First-principles data

DFT (PBE) predicts that VLiO₂ in I4₁/amd (-1.2% strain applied along the [110] axis) has an average volume per atom of 9 Å3/atom.
DFT (PBE) gives HfZr3O8 in P-4m2 an average volume per atom of 11 Å3/atom.